compound, symmetry, method, largest atom-resolved magnetic moment [Bohr magnetons], saturation magnetization [T], magnitude of the spin polarization at the Fermi level [%], energy advantage of parallel spin alignment over the best alternative arrangement [meV per magnetic atom]
Y3O2, "P-3m1, No. 164", r²SCAN, 0.66, 0.00, 0.00, -7